{"formula": "Ni2B(010) surface", "sg": "Pnma", "case": "9.6 Å film", "xc": "HSE06", "E_vac − E_F [eV]": 4.83}
{"formula": "Sc2HfIn3", "sg": "P4/mmm", "case": "(101) surface, 6.1 Å film", "xc": "rev-vdW-DF2", "remark": "doubtful: it includes the strain energy of another functional's geometry", "surface energy σ [J m-2]": 1.46}
{"formula": "CaP2O4H4", "sg": "C2/c", "xc": "rVV10", "theoretical maximum bandgap in the neighbourhood of the Fermi energy [eV]": 5.282, "theoretical occupied-unoccupied gap [eV]": 5.282}
{"formula": "Zn4SiGe3O12", "sg": "P-1", "xc": "PBEsol", "mass density [g/cm3]": 6.387, "avg. NN distance r_NN [Å]": 1.884, "unit cell dimension a [Å]": 4.963, "lattice parameter b [Å]": 5.042, "unit-cell parameter c [Å]": 7.268, "mean Ge–neighbor distance (6 nearest neighbors) [Å]": 1.910}
{"formula": "Al3CoNb2", "sg": "P63/mmc", "xc": "WC", "remark": "doubtful: it includes the strain energy of another functional's geometry", "E_f [eV atom⁻¹]": -0.45}
{"formula": "ScTi3", "sg": "Cmcm", "case": "(001) surface, 4.7 Å film", "xc": "LDA", "E_vac − E_F [eV]": 3.24}
{"formula": "Si4CGe3(11-20) surface", "sg": "P3m1", "case": "5.5 Å film", "xc": "rev-vdW-DF2", "remark": "doubtful", "average DOS within approximately ±0.2 eV of the Fermi level [states/eV per atom]": 0.192}
{"formula": "Ti8C3N4", "sg": "C2/m", "case": "P substitutional on C (site 2 of 2), 1 in 6", "xc": "MS0", "average DOS within approximately ±0.4 eV of the Fermi level [states/eV per atom]": 0.356}
{"formula": "B4 MgSe", "case": "Pt substitutional on Mg, 1 in 24", "expt.": "undoped MgSe (zincblende, F-43m): band gap 4.0 eV", "xc": "HSE06", "theoretical maximum bandgap in the neighbourhood of the Fermi energy [eV]": 1.469, "theoretical occupied-unoccupied gap [eV]": 1.469, "total spin magnetic moment of the cell [Bohr magnetons]": 2, "maximum atom-resolved spin moment [Bohr magnetons]": 1.003}
{"formula": "ZrIr2Ni", "sg": "P4/mmm", "xc": "LAK", "average DOS within approximately ±0.4 eV of the Fermi level [states/eV per atom]": 0.703}
{"formula": "LaPtGe3", "sg": "P2/m", "case": "(100) surface, 8.5 Å film", "xc": "HISS", "theoretical band gap [eV]": 0.00}
{"formula": "NbYSi(001) surface", "sg": "P4/nmm", "case": "15.4 Å film", "xc": "r2SCAN", "E_vac − E_F [eV]": 2.44}
{"formula": "tilasite (MgCaAsO4F)", "xc": "PBEsol", "theoretical maximum bandgap in the neighbourhood of the Fermi energy [eV]": 4.215, "theoretical occupied-unoccupied gap [eV]": 4.215}
{"formula": "TaW4S9Te", "sg": "R3m", "case": "neutral F interstitial, 45-atom cell", "xc": "r²SCAN+rVV10", "remark": "doubtful: the cells may differ in a second way, such as a distortion that only some of them made, so their differences needn't come from the stated change", "average DOS within approximately ±0.4 eV of the Fermi level [states/eV per atom]": 0.199}
{"formula": "ZrCoCu2", "sg": "I4/mmm", "case": "(100) surface, 5.4 Å film", "xc": "PBEsol", "average DOS within approximately ±0.2 eV of the Fermi level [states/eV per atom]": 0.995, "spin polarisation in the vicinity of the Fermi level [%]": -52.82, "maximum atom-resolved spin moment [Bohr magnetons]": 1.135}
{"formula": "SnZnO3", "sg": "R3m", "xc": "optPBE-vdW", "V/N [Å3/atom]": 13.4}